Calculated properties

When La$_{4}$H$_{7}$ (space group P$\bar{4}$3m) is calculated with r2SCAN, the density ρ is 5.15 g cm⁻³, the decomposition energy (negative if stable) is 22 meV per atom, the E$_{coh}$ is 3.60 eV/atom and the electronic DOS g(E$_{F}$) is 0.38 per eV per atom.
When ZnGeSiO$_{5}$ (space group P1) is calculated with r2SCAN, the density ρ is 4.51 g cm⁻³, the decomposition energy (negative if stable) is 41 meV per atom and the E$_{coh}$ is 5.23 eV/atom.
We ran r2SCAN on Ba$_{3}$MgO$_{4}$ (space group P$\bar{6}$m2) and found that its density ρ is 5.41 g cm⁻³, its decomposition energy (negative if stable) is 217 meV per atom and its E$_{coh}$ is 4.99 eV/atom.
When V3ZnN (space group Pm-3m) (no spin) is calculated with r2SCAN, the density ρ is 6.47 g cm⁻³, the E$_{coh}$ is 4.62 eV/atom and the electronic DOS g(E$_{F}$) is 1.704 per eV per atom.
When ZnMoN2 (space group P63/mmc) is calculated with r2SCAN, the density ρ is 7.96 g cm⁻³ and the E$_{coh}$ is 4.58 eV/atom.
We ran r2SCAN on TiIr2O6 (space group Pmn21) and found that its density ρ is 9.21 g cm⁻³, its decomposition energy (negative if stable) is 31 meV per atom, its E$_{coh}$ is 5.71 eV/atom and its electronic DOS g(E$_{F}$) is 0.35 per eV per atom.
We ran r2SCAN+U on TiNb$_{2}$O$_{4}$ (space group P$\bar{1}$) and found that its density ρ is 5.81 g cm⁻³, its decomposition energy (negative if stable) is 47 meV per atom and its electronic DOS g(E$_{F}$) is 0.08 per eV per atom.
When Zr2SiN4 (space group P21/m) is calculated with r2SCAN, the density ρ is 5.13 g cm⁻³ and the E$_{coh}$ is 6.60 eV/atom.
As measured, Y2O3 (Ia-3) has a cohesive energy of 7.257 eV per atom (heats of formation). As measured, Y2O3 (cubic, Ia-3) has a density of 5.03 g/cm³ (theoretical density). We ran r2SCAN on Y$_{2}$O$_{3}$ (space group Fddd) and found that its density ρ is 4.62 g cm⁻³, its decomposition energy (negative if stable) is 206 meV per atom and its E$_{coh}$ is 7.02 eV/atom.
When LuScV$_{2}$Ge$_{2}$ (space group I4mm) is calculated with r2SCAN, the density ρ is 6.97 g cm⁻³, the decomposition energy (negative if stable) is 11 meV per atom, the E$_{coh}$ is 4.92 eV/atom and the electronic DOS g(E$_{F}$) is 0.40 per eV per atom.
We ran r2SCAN on NbGe$_{5}$ (space group P$\bar{1}$) and found that its density ρ is 6.36 g cm⁻³, its decomposition energy (negative if stable) is 104 meV per atom, its E$_{coh}$ is 4.37 eV/atom and its electronic DOS g(E$_{F}$) is 0.17 per eV per atom.
When TiW$_{3}$Mn$_{4}$ (space group P$\bar{4}$m2) is calculated with r2SCAN, the density ρ is 11.53 g cm⁻³, the decomposition energy (negative if stable) is 179 meV per atom, the E$_{coh}$ is 5.06 eV/atom and the electronic DOS g(E$_{F}$) is 0.60 per eV per atom.
When NaVSO$_{3}$F$_{4}$ (space group P2$_{1}$/m) is calculated with r2SCAN+U, the density ρ is 2.54 g cm⁻³ and the decomposition energy (negative if stable) is 37 meV per atom.
When Mo$_{3}$N$_{4}$ (space group P2$_{1}$/c) is calculated with r2SCAN, the density ρ is 7.52 g cm⁻³, the E$_{coh}$ is 5.64 eV/atom and the electronic DOS g(E$_{F}$) is 0.06 per eV per atom.
We ran r2SCAN on Eu3Hf3Sb4 (space group P-6m2) and found that its density ρ is 8.05 g cm⁻³, its decomposition energy (negative if stable) is 190 meV per atom, its E$_{coh}$ is 4.33 eV/atom and its electronic DOS g(E$_{F}$) is 0.71 per eV per atom.
When Ni3Ga2Ge (space group P-62m) is calculated with r2SCAN, the density ρ is 7.63 g cm⁻³, the decomposition energy (negative if stable) is 191 meV per atom, the E$_{coh}$ is 4.09 eV/atom and the electronic DOS g(E$_{F}$) is 0.65 per eV per atom.
We ran r2SCAN on RbKAg2(NO3)2F2 (space group Imm2) and found that its density ρ is 3.79 g cm⁻³ and its E$_{coh}$ is 3.61 eV/atom.
We ran r2SCAN on Y2Zn2TaN5 (space group Cm) and found that its density ρ is 6.98 g cm⁻³, its decomposition energy (negative if stable) is 67 meV per atom, its E$_{coh}$ is 5.44 eV/atom and its electronic DOS g(E$_{F}$) is 0.09 per eV per atom.
When Mn3CoRu4 (space group P-3m1) is calculated with r2SCAN, the density ρ is 9.84 g cm⁻³, the decomposition energy (negative if stable) is 165 meV per atom, the E$_{coh}$ is 4.90 eV/atom and the electronic DOS g(E$_{F}$) is 0.87 per eV per atom.
In the lab, LiGe (I41/a) shows a density of 3.75 g/cm³. When LiGe (space group R$\bar{3}$m) is calculated with r2SCAN, the density ρ is 3.66 g cm⁻³, the decomposition energy (negative if stable) is 83 meV per atom, the E$_{coh}$ is 2.95 eV/atom and the electronic DOS g(E$_{F}$) is 0.11 per eV per atom.
When Cd$_{3}$Fe$_{5}$Ga$_{4}$S$_{16}$ (space group P1) is calculated with r2SCAN, the density ρ is 3.76 g cm⁻³, the decomposition energy (negative if stable) is 28 meV per atom and the E$_{coh}$ is 3.73 eV/atom.
When CuVO3 (space group R3c) is calculated with r2SCAN+U, the density ρ is 5.37 g cm⁻³ and the decomposition energy (negative if stable) is 78 meV per atom.
We ran r2SCAN on Ag$_{2}$AlO(BO$_{3}$) (space group P2$_{1}$) and found that its density ρ is 4.93 g cm⁻³, its decomposition energy (negative if stable) is 91 meV per atom and its E$_{coh}$ is 5.20 eV/atom.
We ran r2SCAN+U on BaNi$_{2}$SiO$_{6}$ (space group Cm) and found that its density ρ is 4.98 g cm⁻³ and its decomposition energy (negative if stable) is 75 meV per atom.